Computed values

Compound; Space group; Theory; Ratio of the density of states at the Fermi level to its mean on the fuller side; Mean density of states on the fuller side [per eV per atom]
Zr3Al3C5; P63/mmc; r2SCAN; 0.491; 0.17